Simulation summary

Within PW91, lanthanum aluminum oxide (space group P2_1/m) is found to have a m_e* of 0.60 m_e.
Ag6RhIr (space group P-6m2) was studied in r²SCAN+SOC, where its electronic density of states near the Fermi level (within about 0.2 eV) equals 0.797 states/eV per atom.
hexagonal YAlO3 (space group P63/mmc) was studied in HSE06@PBE, where its calculated direct band gap equals 5.582 eV.
Within HSE06, fluorite titanium(IV) oxide (space group Fm-3m) is found to have a calculated energy gap of 2.53 eV. Experiment gives TiO2 (anatase, I41/amd) a band gap of 3.2 eV (bulk value).
ordered Sn0.5Ge0.5Sb2Te4 (space group P2/m) was studied in PET-OMat-S (machine-learned potential), where its formation energy per atom equals -0.02 eV atom⁻¹.
Within r2SCAN, InPO4 (space group P3121) is found to have a calculated energy gap of 3.82 eV. Experimentally, InPO4 (Cmcm) has a band gap of 3.8 eV.
Mg4CePtAg2 (space group R-3m) (-1.5% uniaxial strain along [11-20]) was studied in PBE, where its net magnetic moment μ equals 0.14 μB/atom.
Within EAM (force field), ordered W0.8Mo0.2 (space group R-3m) ((0001) in-plane biaxial strain of +1%) is found to have a lowest zone-center optical phonon frequency (negative if imaginary) of 144.8 1/cm.